First-principles data

r2SCAN+rVV10 gives Ba₄Au₂Bi₅ (P2/m, No. 10) a formation energy from the elements of -0.87 eV/atom. r2SCAN meta-GGA gives Co₃Rh₃Pt₂ (Pmmm, No. 47) a magnetization M of 1.15 μB per atom.